First-principles data

Formula	Symmetry	System	Method	Remark	Result
In-Ga-Zn oxide (amorphous, 3:1:2 metal atomic ratio)	-	O atom (bonded to 1 In, 1 Ga and 2 Zn; 3.33 Å from the defect) at interstitial H (charge +1; as a hydroxyl; nearest metals In at 2.4 Å, In at 2.4 Å, Ga at 2.4 Å, Zn at 2.6 Å and Zn at 3.2 Å)	HSE06 on r²SCAN geometries	such values missed their lab check; a learned potential made the glass	¹⁷O QCC (C_Q) -2.22 MHz
bare rutile-phase SnO$_{2}$(110) slab	-	reaction Sn(dmae)2* + Hdmae(g) → Sn(dmae)3* + H* (on O) (dmae = 2-dimethylaminoethoxide) at a top Sn atom (originally bonded to 5 O), A = 1.29 nm² per surface cell	RPBE//r²SCAN+rVV10	not checked against measurements; a state may be metastable; crowded by its periodic images; sensitive to the slab's thickness; the last uptake includes an O atom's return to its site	reaction energy ΔE for taking up the ligand -1.17 eV
4H-carborundum	P6$_{3}$mc	complex formed by a Be-on-Si substitution and an Al-on-Si substitution, 4H polytype, charge -1, spin 1, on the hexagonal site of Si and the hexagonal site of Si, about C1 symmetry, nucleus: C with 3 Si at 1.86 to 1.88 Å and 1 Be at 1.90 Å, 3.2 Å from the atom with the most spin	r²SCAN on HSE06 geometries	the ground state is unsure	Voronoi spin population of the atom 0.241 electrons
otherwise H-covered InN(0001)	-	reaction GaCl(g) + NH2* → NH(GaHCl)* (insertion in a surface bond) at a surface In atom, H on three top atoms in four, a neighbouring In bears H, 1.30 nm² cell	transition-state theory on HSE06-D3(BJ)//r²SCAN+rVV10	not checked against measurements; other bonds change too; the surface rearranged as it relaxed	log10(rate/s⁻¹) per free site from the gas at 1 Torr, 400 °C -5.0; log10(rate/s⁻¹) per free site from the gas at 1 Torr, 550 °C -3.6; log10(rate/s⁻¹) per free site from the gas at 1 Torr, 700 °C -2.6